Simulation summary

Within r2SCAN meta-GGA, VMo$_{2}$ (I4/mmm) is found to have a lattice constant a of 3.091 Å, a c lattice constant of 9.270 Å, a ρ$_{calc}$ of 9.104 g/cm^3, a mean nearest-neighbour distance of 2.671 Å and a smallest interatomic separation of 2.671 Å.
The (100) surface of CeS2 (P4/nmm) (16.0 Å film) was studied in BEEF-vdW, where its CBM depth below vacuum equals 6.45 eV.
Within vdW-DF2, the (100) surface of Np2Ni2In (P4/mbm) (7.0 Å film) (remark: not the ground state) is found to have a DOS near E$_{F}$ (about ±0.2 eV) of 1.530 states/eV per atom, a degree of spin polarisation around E$_{F}$ of 52.44 % and a maximum local spin moment of 3.822 Bohr magnetons.
Within DFT (PBEsol), a neutral O vacancy (site 2 of 3) in La6NO5 (C2/m) (36-atom cell) is found to have a DOS near E$_{F}$ (about ±0.4 eV) of 0.503 states/eV per atom.
Within r2SCAN meta-GGA, a neutral Al-on-Ni antisite in CaNi3Al2 (P6/mmm) (36-atom cell) is found to have a DOS near E$_{F}$ (about ±0.4 eV) of 0.453 states/eV per atom.
Ti2Ni (I4/mcm) was studied in r2SCAN+rVV10, where its DOS near E$_{F}$ (about ±0.4 eV) equals 1.397 states/eV per atom.
Within r2SCAN meta-GGA, the (110) surface of Zr4CN3 (P4/mmm) (6.9 Å film) (remark: doubtful) is found to have a DOS near E$_{F}$ (about ±0.2 eV) of 0.218 states/eV per atom.
In substituting for Mo in MoIr3 (P63/mmc) (25% In) was studied in HSE06 hybrid DFT, where its DOS near E$_{F}$ (about ±0.4 eV) equals 0.351 states/eV per atom.
Within DFT (PBEsol), a (110) film of MgZrAg (about 12 Å thick (on the ordered crystal's own axes)) is found to have a DOS near E$_{F}$ (about ±0.2 eV) of 0.772 states/eV per atom.
Within r2SCAN meta-GGA, a neutral Au-on-Sc antisite in Sc2PdAu (P4/mmm) (32-atom cell) is found to have an average outward breathing displacement of the defect's nearest neighbours of 0.023 Å and a maximum host-atom displacement of 0.235 Å.
Zr$_{2}$CoSi (Pmc2$_{1}$) was studied in r2SCAN meta-GGA, where its mean atomic volume equals 17.2 Å^3/atom.
the FrLuS$_{2}$ (11$\bar{2}$0) surface (R$\bar{3}$m) (6.0 Å film) was studied in HSE06 hybrid DFT, where its calculated smallest direct gap equals 2.577 eV.
Within r2SCAN meta-GGA, a N$_{O}$ center (site 3 of 4) in ordered Sn$_{0.25}$Ge$_{0.75}$O$_{2}$ (P2/m) (1 in 32) is found to have a total spin magnetic moment of the cell of 1 Bohr magnetons and a maximum local spin moment of 0.737 Bohr magnetons.
A 2D slab of Hf$_{3}$PtS$_{8}$ (P2/m) (1 layer) was studied in optB88-vdW, where its conduction-band effective mass equals 0.57 m0.
Within PBEsol+DMFT, the RbCrCl$_{3}$ (100) surface (C2/c) (12.0 Å film) (remark: not the ground state) is found to have a largest paramagnetic-state d-shell local moment at long times of 3.950 Bohr magnetons and a largest instantaneous d-shell magnetic moment of 4.002 Bohr magnetons.
A Zr$_{Ti}$ center in δ′-dititanium nitride (I4$_{1}$/amd) (1 in 20) was studied in DFT (PBEsol), where its substitution energy E$_{sub}$ equals 0.42 eV.
Ga$_{2}$Al$_{3}$BN$_{6}$ (R3) was studied in HSE06 hybrid DFT, where its calculated max. energy gap near E$_{F}$ equals 4.767 eV and its calculated energy gap between occupied and unoccupied states equals 4.767 eV.
A v$_{La}^{0}$ center (7-fold site) in La$_{2}$NiS (Cmcm) (32-atom cell, from the pure elements) was studied in rev-vdW-DF2 (remark: doubtful: it includes the strain energy of another functional's geometry), where its E$_{f}$ equals 3.09 eV.
ordered Ga$_{0.4}$Al$_{0.6}$As$_{0.8}$Sb$_{0.2}$ (Imm2) was studied in DFT-LDA, where its m$_{h}$* (harmonic average over directions) equals 0.148 m0.
Within optB88-vdW, the BaRhPdSb$_{2}$ (100) surface (P4/nmm) (9.4 Å film) is found to have a calculated bandgap of 0.00 eV.
The (100) surface of SrMg2InGe (I4mm) (9.1 Å film) was studied in HSE06 hybrid DFT (remark: doubtful: it includes the strain energy of another functional's geometry), where its surface energy σ equals 0.84 J/m^2.
The (001) surface of Mg4In5Ga (P-1) (13.5 Å film) was studied in HSE06 hybrid DFT, where its WF equals 3.85 eV.
Within r2SCAN meta-GGA, the (100) surface of ScNb2Si2 (P4/mbm) (6.9 Å film) is found to have a DOS near E$_{F}$ (about ±0.2 eV) of 0.886 states/eV per atom.
Within r2SCAN meta-GGA, RuTiZr2N4 (P2_1/m) is found to have an enthalpy of formation of -1.36 eV atom⁻¹.
Ag$_{3}$GaBi$_{3}$S$_{8}$ (R$\bar{3}$m) was studied in DFT (PBEsol), where its DOS near E$_{F}$ (about ±0.4 eV) equals 0.273 states/eV per atom.
Within rVV10, a 2D slab of Ti$_{2}$Sn$_{3}$Se$_{10}$ (C2/m) (1 layer) is found to have an enthalpy of formation of -0.46 eV atom⁻¹.
wurtzite InSb (P63mc) was studied in r2SCAN+D3(BJ)-ATM, where its calculated energy gap between occupied and unoccupied states equals 0.133 eV.
Within r2SCAN meta-GGA, the Hf$_{2}$Nb$_{2}$CN$_{3}$ (110) surface (P2/m) (13.3 Å film) is found to have a DOS near E$_{F}$ (about ±0.2 eV) of 0.350 states/eV per atom.
The (110) surface of Fe8Co (I4/mmm) (11.9 Å film) was studied in DFT (PBEsol), where its WF equals 4.96 eV.
A Ne$_{i}^{0}$ center in Ca$_{2}$ScPt$_{7}$P$_{3}$ (I$\bar{4}$m2) (26-atom cell, from the pure elements) was studied in r2SCAN meta-GGA, where its E$_{f}$ equals 2.70 eV.
the BeCd$_{4}$Te$_{5}$ (100) surface (Imm2) (4.4 Å film) was studied in r2SCAN meta-GGA, where its calculated bandgap equals 2.58 eV.
Within DFT-LDA, the TiCoNiZn (110) surface (F$\bar{4}$3m) (6.1 Å film) is found to have a DOS near E$_{F}$ (about ±0.2 eV) of 0.850 states/eV per atom.